Task: estimate the HSE result for Ba3AlS4Br (space group Pnma).
Answer: high-frequency relative permittivity 4.35, refractive index 2.09, optical anisotropy Δn 0.033, sub-bandgap reflectance 0.124 and αe 31.7 Å³ per formula unit

Task: estimate the r²SCAN result for Pd5InP (space group No. 123).
Answer: percent a-axis strain at 1% volumetric strain 0.32 and Δc/c (%) per 1% ΔV/V 0.37